Calculated properties

HSE03 run on Au2Cu4La3 [C2/m], neutral lanthanum antisite on the gold site (La_Au), 27-atom cell finished: density of states within about 0.4 eV of the Fermi level = 0.649 states/eV per atom
r2SCAN+rVV10 run on Sc3GeS2 [P-3m1], Co substituting for Ge, 1 in 4 finished: density of states within about 0.4 eV of the Fermi level = 0.476 states/eV per atom
r²SCAN run on SZr3 [I-4] finished: density of states within about 0.4 eV of the Fermi level = 0.735 states/eV per atom
PBEsol run on AgPt2 [P2/m] finished: density of states within about 0.4 eV of the Fermi level = 0.964 states/eV per atom
HISS run on ordered Mg2.5Zn0.5Ga [P63/mmc] finished: density of states within about 0.4 eV of the Fermi level = 0.224 states/eV per atom
HSE06 run on cubic Laves phase Cr2Ta finished: density of states within about 0.4 eV of the Fermi level = 0.643 states/eV per atom
HSE06 run on AlY2Zn [Amm2], neutral zinc antisite on the aluminum site (Zn_Al), 24-atom cell finished: density of states within about 0.4 eV of the Fermi level = 0.720 states/eV per atom
r²SCAN run on L21 Co2FeGe finished: density of states within about 0.4 eV of the Fermi level = 0.242 states/eV per atom, largest spin moment on one atom = 3.142 μB